Calculated properties

| formula | space group | system | method | remark | calculated band gap [eV] | experimental value |
|---|---|---|---|---|---|---|
| RuCo5Cu2 | P-6m2 | +2.25% shear strain between [11-20] and [0001] | DFT (PBEsol) | - | 0.0 | - |
| FeSi2 | Cmce | - | PBEsol0 | - | 2.4 | band gap 0.85 eV (orthorhombic β, 298 K, direct) |
| NaSbO2 | C2/c | - | HSE06 hybrid DFT | doubtful: it relaxed to a cell whose proportions differ from the given one's by over 8% | 2.5 | - |
| Ge2S3H2 | R-3 | at 3 GPa | HSE06+D3 | - | 3.2 | - |
| V2CaO6 | C2/m | - | AK13 | - | 3.1 | - |
| TiPt4SSe9 | P3m1 | - | DFT (PBEsol) | - | 0.0 | - |
| C40 VSi2 | - | - | MGGAC | - | 0.0 | band gap 0 eV (a metal, no gap) |
| BaTl4Sb2 | C2/m | - | AM05 | - | 0.0 | - |